Computed values

[hybrid DFT (HSE06)] tetragonal Cu2GeTi (space group P4/mmm): E_f = -0.27 eV/atom